Within HISS, an O vacancy with 2 La in place of Hf and Zr beside it near the interface of orthorhombic Hf0.5Zr0.5O2(100) on amorphous SiO2 (0.3 Å from interface 1, on the orthorhombic Hf0.5Zr0.5O2 side) (remark: one site in one model; a hybrid's energy for a metal is a doubtful reference; not checked against measurements) is found to have a passivation reaction energy (negative if exothermic) exchanging atoms with double hcp La, hcp Hf and hcp Zr (Fermi level at mid-gap of orthorhombic Hf0.5Zr0.5O2) of 1.97 eV.